DFT results

With ωB97M-V/SMD//B3LYP-D4, we obtain for the second saddle point on the path by which Cl⁻ cleaves the Ta–O bond of the Ta2O5 model compound TaO(OH)2-OTaO(OH)2 in water (3 further explicit waters, etchant at 1 mol/L, a path on which the metal first binds the new group; at this point: Ta-O breaks) a Wiberg bond order between the central Ta and the leaving O of 0.03, a central Ta atomic charge (IAO) of 1.84 e and an IAO charge on the leaving O of -0.87 e. Calculations on the third intermediate in the aqueous cleavage of the Ta-O bond of TaO(OH)2-OTaO(OH)2 (a cluster model of Ta2O5) by HF2⁻ (3 further explicit waters, etchant at 1 mol/L, a path on which the metal first binds the new group; at this point: with the bond whole and a new group other than water on the metal) with ωB97M-V/SMD//B3LYP-D4 yield a Wiberg bond order between the central Ta and the leaving O of 0.46, a central Ta atomic charge (IAO) of 2.06 e and an IAO charge on the leaving O of -0.82 e. Calculations on the first intermediate in the aqueous cleavage of the Ta-O bond of TaO(OH)2-OTaO(OH)2 (a cluster model of Ta2O5) by acetic acid (3 further explicit waters, etchant at 1 mol/L, a path on which the metal first binds the new group; at this point: with the bond whole and a new group other than water on the metal) with ωB97M-V/SMD//B3LYP-D4 yield a Wiberg bond order between the central Ta and the leaving O of 0.68, a central Ta atomic charge (IAO) of 1.99 e and an IAO charge on the leaving O of -0.81 e. Calculations on the transition state in the aqueous cleavage of the Ta-O bond of TaO(OH)2-OTaO(OH)2 (a cluster model of Ta2O5) by water (helped by NH3) (3 further explicit waters, etchant at 1 mol/L, hydrolysis; at this point: Ta-O breaks) with ωB97M-V/SMD//B3LYP-D4 yield a Wiberg bond order between the central Ta and the leaving O of 0.03, a central Ta atomic charge (IAO) of 1.93 e and an IAO charge on the leaving O of -0.85 e. Calculations on the fourth transition state in the aqueous cleavage of the Ta-O bond of TaO(OH)2-OTaO(OH)2 (a cluster model of Ta2O5) by H2O2 (keeping its O-O bond) (3 further explicit waters, etchant at 1 mol/L, a path on which the metal first binds the new group; at this point: 2 H transfers) with ωB97M-V/SMD//B3LYP-D4 yield a Wiberg bond order between the central Ta and the leaving O of 0.64, a central Ta atomic charge (IAO) of 2.01 e and an IAO charge on the leaving O of -0.84 e. With ωB97M-V/SMD//B3LYP-D4, we obtain for the second transition state in the aqueous cleavage of the Ta-O bond of TaO(OH)2-OTaO(OH)2 (a cluster model of Ta2O5) by H2O2 (keeping its O-O bond) (3 further explicit waters, etchant at 1 mol/L, a path on which the metal first binds the new group; at this point: H transfer) a Wiberg bond order between the central Ta and the leaving O of 0.95, a central Ta atomic charge (IAO) of 1.98 e and an IAO charge on the leaving O of -0.81 e. Calculations on the Ta-O scission intermediate (Ta2O5 model cluster: TaO(OH)2-OTaO(OH)2, etchant: Cl⁻, solvent: water) (3 further explicit waters, etchant at 1 mol/L, a path on which the metal first binds the new group; at this point: with the bond whole and a new group other than water on the metal) with ωB97M-V/SMD//B3LYP-D4 yield a Wiberg bond order between the central Ta and the leaving O of 0.40, a central Ta atomic charge (IAO) of 1.85 e, an IAO charge on the leaving O of -0.81 e and a Wiberg bond index of the newly formed Ta–Cl bond of 0.35. Calculations on the second transition state in the aqueous cleavage of the Ta-O bond of TaO(OH)2-OTaO(OH)2 (a cluster model of Ta2O5) by HF (3 further explicit waters, etchant at 1 mol/L, a path on which the metal first binds the new group; at this point: 2 H transfers) with ωB97M-V/SMD//B3LYP-D4 yield a Wiberg bond order between the central Ta and the leaving O of 0.67, a central Ta atomic charge (IAO) of 2.03 e and an IAO charge on the leaving O of -0.85 e.